Computed values

Compound, Space group, System, Method, Result
monoclinic Ba-Zn compound Ba2Zn, C2/m, -, optB88-vdW, density of states N(E) averaged over approximately EF ± 0.4 eV 1.035 states/eV per atom
tetragonal tantalum aluminum gallium germanide (Ta8AlGaGe2), P422, +2.4% (001) biaxial strain, TASK, density of states N(E) averaged over approximately EF ± 0.4 eV 0.506 states/eV per atom
rhombohedral Li-Cu compound LiCu3, R-3m, -, HSE, density of states N(E) averaged over approximately EF ± 0.4 eV 0.235 states/eV per atom; Γ-point frequency of the computational cell's topmost phonon branch 404.5 1/cm
cubic manganese germanide (MnGe4), Im-3m, -, HSE, density of states N(E) averaged over approximately EF ± 0.4 eV 0.364 states/eV per atom; degree of spin polarisation around EF 22.21 %; Γ-point frequency of the computational cell's topmost phonon branch 300.8 1/cm; maximum local spin moment 3.682 Bohr magnetons
orthorhombic Zr-Pd-Pt compound ZrPd6Pt2, Immm, -, r²SCAN+SOC, density of states N(E) averaged over approximately EF ± 0.4 eV 0.806 states/eV per atom; mixing energy relative to ZrPt8 and ZrPd8 in the I4/mmm structure -8.901 meV atom⁻¹
tetragonal Ir-Pt compound Ir4Pt, I4/m, -, r²SCAN, density of states N(E) averaged over approximately EF ± 0.4 eV 1.019 states/eV per atom
monoclinic AlIn3NP2As, Pm, -, SOGGA11, density of states N(E) averaged over approximately EF ± 0.4 eV 0.120 states/eV per atom
VCr3W2, Amm2, -, LAK, density of states N(E) averaged over approximately EF ± 0.4 eV 0.470 states/eV per atom
tetragonal Nb-Ni-Al compound NbNi2Al3, P4/mmm, -, LDA, density of states N(E) averaged over approximately EF ± 0.4 eV 0.412 states/eV per atom
TaWGeSi3, P4mm, -, GGA-PBEsol, density of states N(E) averaged over approximately EF ± 0.4 eV 0.238 states/eV per atom
rhombohedral francium platinum fluoride (FrPtF6), R-3m, -, r²SCAN, density of states N(E) averaged over approximately EF ± 0.4 eV 0.985 states/eV per atom
orthorhombic Sc-Pd-Ag compound ScPdAg, Fmm2, -, GGA-PBEsol, density of states N(E) averaged over approximately EF ± 0.4 eV 0.549 states/eV per atom; Γ-point frequency of the computational cell's topmost phonon branch 243.6 1/cm
Cd3HgTl4Cl4, I-42m, -1.2% biaxial strain in the (001) plane, r²SCAN-L, density of states N(E) averaged over approximately EF ± 0.4 eV 0.108 states/eV per atom
cubic strontium aluminum iron oxide (Sr6AlFeO2), Fm-3m, -, PBEsol+SOC, density of states N(E) averaged over approximately EF ± 0.4 eV 0.967 states/eV per atom; maximum local spin moment 2.732 Bohr magnetons; max. abs. orbital moment on a single atom 0.185 Bohr magnetons
tetragonal Cu2SnGeAs4, I-4, -, HSE, density of states N(E) averaged over approximately EF ± 0.4 eV 0.384 states/eV per atom; Γ-point frequency of the computational cell's topmost phonon branch 256.9 1/cm; mixing energy relative to CuGeAs2 and CuSnAs2 in the I-42d structure 1.335 meV atom⁻¹
orthorhombic calcium cadmium copper oxide (CaCdCu4O6), Pmm2, "(100) biaxial strain, ε∥ = +3%, ε⊥ = 0", OFR2, density of states N(E) averaged over approximately EF ± 0.4 eV 0.301 states/eV per atom
HfTaTi4, C2/m, -, HSE12s, density of states N(E) averaged over approximately EF ± 0.4 eV 0.825 states/eV per atom
monoclinic Ti2Pt2S3Se5, Pm, uniaxially strained by +1.5% along [001], optB88-vdW, density of states N(E) averaged over approximately EF ± 0.4 eV 0.256 states/eV per atom; strain energy 0.190 meV atom⁻¹; stress along the uniaxial loading direction (positive for tension) 0.366 GPa
monoclinic CuBrCl, P2/m, -, rev-vdW-DF2, density of states N(E) averaged over approximately EF ± 0.4 eV 0.542 states/eV per atom; degree of spin polarisation around EF -15.58 %; maximum local spin moment 0.453 Bohr magnetons
monoclinic lanthanum gallium lead germanide (La4Ga2Pb3Ge3), C2, -, LDA, density of states N(E) averaged over approximately EF ± 0.4 eV 0.514 states/eV per atom
rhombohedral yttrium bismuth oxide (Y6BiO12), R-3, -3% (11-20) biaxial strain, HSE, "density of states N(E) averaged over approximately EF ± 0.4 eV 0.254 states/eV per atom; strain energy 16.32 meV atom⁻¹; average in-plane normal stress (+ tensile, − compressive) -7.429 GPa"
tetragonal Zr-Cu-Ru-Rh compound Zr8CuRuRh2, I4/mmm, -, WC, density of states N(E) averaged over approximately EF ± 0.4 eV 0.827 states/eV per atom
tetragonal zirconium palladium arsenide (Zr2PdAs3), P-4m2, -, GGA-PBEsol, density of states N(E) averaged over approximately EF ± 0.4 eV 0.446 states/eV per atom
tetragonal Hf-Ta-Cr compound HfTa3Cr8, P-4m2, -, LDA, density of states N(E) averaged over approximately EF ± 0.4 eV 0.945 states/eV per atom